According to r2SCAN-D4//ωB97X-D3(BJ), gas-phase negative ion formation via e⁻ + SiH(SiH3)2 → Si(SiH3)2 + H⁻ (remark: not checked against measurements) has a thermochemical threshold energy at 0 K of 2.61 eV.

According to r2SCAN-D4//ωB97X-D3(BJ), the gas-phase dissociative ionization e⁻ + CuF(dmap) → CuF⁺ + dmap + 2 e⁻ (dmap: 1-dimethylamino-2-propoxo) (remark: not checked against measurements) has a thermochemical threshold energy at 0 K of 13.87 eV.

According to r2SCAN-D4//ωB97X-D3(BJ), the gas-phase ion-pair formation e⁻ + Zr(iPr)Cl3 → ZrCl3⁻ + iPr⁺ + e⁻ (remark: not checked against measurements; a ground state's spin is unsure) has a thermochemical threshold energy at 0 K of 8.63 eV.

According to CCSD(T)//ωB97X-D3(BJ), the gas-phase ion-pair formation e⁻ + MoClBr4 → MoBr4⁺ + Cl⁻ + e⁻ (remark: not checked against measurements; some of this molecule's thresholds have a large triples correction) has a thermochemical threshold energy at 0 K of 6.71 eV.

At the r2SCAN-D4//ωB97X-D3(BJ) level, the gas-phase dissociative ionization e⁻ + WO2(OH)(OtBu) → WO2(OtBu) + OH⁺ + 2 e⁻ (remark: not checked against measurements) shows a thermochemical threshold energy at 0 K of 18.10 eV.

At the ωB97M-V//ωB97X-D3(BJ) level, the gas-phase ion-pair formation e⁻ + SnPhCl3 → SnPhCl2⁺ + Cl⁻ + e⁻ (remark: not checked against measurements) shows a thermochemical threshold energy at 0 K of 7.60 eV.

At the PBE0-D3(BJ)//ωB97X-D3(BJ) level, the gas-phase electron-impact dissociative ionization SnClI + e⁻ → I⁺ + SnCl + 2e⁻ (remark: not checked against measurements) shows a thermochemical threshold energy at 0 K of 13.12 eV.

According to PBE0-D3(BJ)//ωB97X-D3(BJ), the reaction HNCO(g) + e⁻ → NCO⁻(g) + H(g) (parent molecule: isocyanic acid) (remark: not checked against measurements) has a thermochemical threshold energy at 0 K of 1.24 eV.

At the B2GP-PLYP-D3(BJ)//ωB97X-D3(BJ) level, the gas-phase ion-pair formation e⁻ + ZrCp → Zr⁺ + Cp⁻ + e⁻ (remark: not checked against measurements; a ground state's spin is unsure; an atom's spin-orbit lowering may be too small) shows a thermochemical threshold energy at 0 K of 8.78 eV.

At the CCSD(T)//ωB97X-D3(BJ) level, the gas-phase ion-pair formation e⁻ + SiMe2F2 → SiMe2F⁺ + F⁻ + e⁻ (remark: not checked against measurements) shows a thermochemical threshold energy at 0 K of 10.48 eV.

According to PBE0-D3(BJ)//ωB97X-D3(BJ), the gas-phase dissociative ionization e⁻ + GeMe3(dmae) → GeMe2(dmae) + CH3⁺ + 2 e⁻ (dmae: 2-dimethylaminoethoxo) (remark: not checked against measurements) has a thermochemical threshold energy at 0 K of 13.20 eV.

According to B2GP-PLYP-D3(BJ)//ωB97X-D3(BJ), the gas-phase dissociative ionization e⁻ + CHCl → CCl + H⁺ + 2 e⁻ (remark: this method's mean absolute error is over its lab check's limit; a ground state's spin is unsure) has a thermochemical threshold energy at 0 K of 16.83 eV.

At the ωB97M-V//ωB97X-D3(BJ) level, the gas-phase dissociative ionization e⁻ + TiCl3(NHMe) → TiCl3⁺ + NHMe + 2 e⁻ (remark: not checked against measurements) shows a thermochemical threshold energy at 0 K of 12.23 eV.

According to B2GP-PLYP-D3(BJ)//ωB97X-D3(BJ), the gas-phase dissociative ionization e⁻ + GaMe2(iBu) → GaMe2 + iBu⁺ (rearranged) + 2 e⁻ (remark: not checked against measurements) has a thermochemical threshold energy at 0 K of 9.55 eV.

At the PBE0-D3(BJ)//ωB97X-D3(BJ) level, the gas-phase dissociative ionization e⁻ + MoHCl → MoH⁺ + Cl + 2 e⁻ (remark: not checked against measurements) shows a thermochemical threshold energy at 0 K of 11.56 eV.

According to CCSD(T)//ωB97X-D3(BJ), the gas-phase ion-pair dissociation e⁻ + AlCl2Br → AlCl2⁺ + Br⁻ + e⁻ (remark: not checked against measurements) has a thermochemical threshold energy at 0 K of 8.81 eV.

According to PBE0-D3(BJ)//ωB97X-D3(BJ), the gas-phase dissociative ionization e⁻ + HfCl2(OMe) → HfCl(OMe)⁺ + Cl + 2 e⁻ (remark: not checked against measurements) has a thermochemical threshold energy at 0 K of 11.91 eV.

According to r2SCAN-D4//ωB97X-D3(BJ), dissociative electron attachment to gas-phase TaCl4(OCH2CF3) producing TaCl4⁻ and OCH2CF3 (remark: not checked against measurements; a ground state's spin is unsure) has a thermochemical threshold energy at 0 K of 2.29 eV.

At the B2GP-PLYP-D3(BJ)//ωB97X-D3(BJ) level, the gas-phase dissociative ionization e⁻ + MgCl(NHMe) → Mg(NHMe) + Cl⁺ + 2 e⁻ (remark: not checked against measurements) shows a thermochemical threshold energy at 0 K of 17.66 eV.

At the B2GP-PLYP-D3(BJ)//ωB97X-D3(BJ) level, the gas-phase dissociative ionization e⁻ + SiF3(OH) → SiF2(OH) + F⁺ + 2 e⁻ (remark: not checked against measurements) shows a thermochemical threshold energy at 0 K of 24.34 eV.

According to r2SCAN-D4//ωB97X-D3(BJ), the gas-phase electron-impact dissociative ionization SbFCl + e⁻ → F⁺ + SbCl + 2e⁻ (remark: not checked against measurements) has a thermochemical threshold energy at 0 K of 21.91 eV.

According to PBE0-D3(BJ)//ωB97X-D3(BJ), the gas-phase ion-pair formation e⁻ + Hf(NH2)(NMe2)3 → Hf(NMe2)3⁺ + NH2⁻ + e⁻ (remark: not checked against measurements) has a thermochemical threshold energy at 0 K of 9.17 eV.

According to r2SCAN-D4//ωB97X-D3(BJ), the gas-phase dissociative ionization e⁻ + TaMe → Ta + CH3⁺ + 2 e⁻ (remark: not checked against measurements; an atom's spin-orbit lowering may be too small) has a thermochemical threshold energy at 0 K of 12.64 eV.

According to PBE0-D3(BJ)//ωB97X-D3(BJ), the gas-phase dissociative electron attachment e⁻ + SiHClI2 → SiHI2⁻ + Cl (remark: not checked against measurements) has a thermochemical threshold energy at 0 K of 1.69 eV.